| Crystal | Symmetry | Case | Functional | Remark | E_surf [J/m²] | measured |
|---|---|---|---|---|---|---|
| Sn4Cu3Au (10-10) | P-3m1, trigonal | 3.6 Å slab | r²SCAN | - | 0.65 | - |
| Al4GaAs5 (010) | Cm, monoclinic | 4.0 Å slab | PET-OMat-S (machine-learned potential) | - | 0.55 | - |
| BiKS2 (11-20) | R-3m, rhombohedral | 10.2 Å slab | r²SCAN+rVV10 | doubtful: it includes the strain energy of another functional's geometry | 0.61 | - |
| NiCoSi4 (100) | C2/m, monoclinic | 6.2 Å slab | PBE | doubtful: it includes the strain energy of another functional's geometry | 1.28 | - |
| cubic ZrC (110) | - | 6.6 Å slab | PBE | doubtful: it includes the strain energy of another functional's geometry | 3.15 | ZrC (Fm-3m): mean surface energy 0.9 J/m² |
| tetragonal GeO2 (100) | - | 6.6 Å slab | RPBE | doubtful: it includes the strain energy of another functional's geometry | 0.44 | - |
| HfTa2Nb2C5 | Imm2 | (010) surface, 9.0 Å film | PBEsol | - | 1.75 | - |
| SnCuNi2 (100) | Ama2, orthorhombic | 4.2 Å slab | PBE | - | 1.41 | - |
| Al2Ga3As3Sb2 (100) | I-4m2, tetragonal | 4.2 Å slab | LDA | doubtful: it includes the strain energy of another functional's geometry | 0.64 | - |
| Pb4SSeTe2 (010) | C2/m, monoclinic | 11.0 Å slab | PET-OMAD-S (machine-learned potential) | - | 0.47 | - |
| CaB6 (110) | Pm-3m, cubic | 14.7 Å slab | PBE | - | 2.95 | - |
| epsilon-InAu3 (100) | - | 4.7 Å slab | PET-MAD-S 1.6 (machine-learned potential) | - | 0.70 | - |
| CaI2 | Pnnm | (001) surface, 4.5 Å film | PBEsol | - | 0.19 | - |
| SnGeS2 (010) | Cm, monoclinic | 5.9 Å slab | PET-OMAD-S (machine-learned potential) | - | 0.48 | - |
| triclinic RuP4 (001) | - | 4.6 Å slab | LDA | - | 1.76 | - |
| GaSb (100) | I-4m2, tetragonal | 16.4 Å slab | LDA | doubtful: it includes the strain energy of another functional's geometry | 0.54 | - |
| zinc-blende InAs (110) | - | 10.9 Å slab | RPBE | doubtful: it includes the strain energy of another functional's geometry | 0.36 | surface energy 0.43 J/m² (single crystal, (110) face, indentation) |
| LaIrSi3 | I4mm | (100) surface, 4.3 Å film | PBEsol | doubtful: it includes the strain energy of another functional's geometry | 1.54 | - |
| Cd4S3Se (010) | Cm, monoclinic | 6.4 Å slab | PET-MAD-S 1.6+D3(BJ) (machine-learned potential) | - | 0.54 | - |
| high-temperature clinoenstatite (MgSiO3) | C2/c | (001) surface, 4.9 Å film | r²SCAN+rVV10 | doubtful: it includes the strain energy of another functional's geometry | 1.35 | - |
| SiPb | P63mc | (10-10) surface, 11.5 Å film | PBE | - | 0.50 | - |
| TiNbRu2 | P4/mmm | (110) surface, 4.4 Å film | r²SCAN | doubtful: it includes the strain energy of another functional's geometry | 2.30 | - |
| PdCoFe2 (110) | P4/mmm, tetragonal | 7.6 Å slab | PBEsol | - | 2.39 | - |
| SrBaO2 (110) | P4/mmm, tetragonal | 10.9 Å slab | WC | doubtful: it includes the strain energy of another functional's geometry | 0.40 | - |
| HfO2 | Pca21 | (100) surface, 7.8 Å film | PBEsol | - | 1.48 | - |
| NbTa5 (100) | P2/m, monoclinic | 5.7 Å slab | PBEsol | - | 2.92 | - |
| MoTiN2 (10-10) | P-3m1, trigonal | 9.8 Å slab | LDA | doubtful: it includes the strain energy of another functional's geometry | 2.55 | - |
| Pt3SrBa2Sb3 (10-10) | R32, rhombohedral | 6.8 Å slab | optB88-vdW | doubtful: it includes the strain energy of another functional's geometry | 0.86 | - |
| AlBAs2 (11-20) | R3m, rhombohedral | 16.7 Å slab | PBE | - | 0.44 | - |
| AlH3 (100) | Pnnm, orthorhombic | 8.1 Å slab | LDA | doubtful: it includes the strain energy of another functional's geometry | 0.81 | - |
| PtHfS2Se2 (110) | Imm2, orthorhombic | 5.3 Å slab | PET-OMat-S (machine-learned potential) | - | 0.45 | - |
| D022 Ni3V (100) | - | 3.5 Å slab | PBEsol | - | 2.94 | - |